First-principles data

[DFT (PBEsol)] hexagonal Laves phase ScFe2 (P6_3/mmc, #194): Sc spin moment = 0.29 μB, Fe spin moment = 1.48 μB
[revTPSS] C15 ScNi2: Sc spin moment = 0.00 μB, Ni spin moment = 0.00 μB
[revPBE+D3] Sc2Al (P6_3/mmc, #194): Sc spin moment = 0.00 μB
[r²SCAN0] Sc2Co (I4/mcm): Sc spin moment = 0.45 μB, Co spin moment = 1.83 μB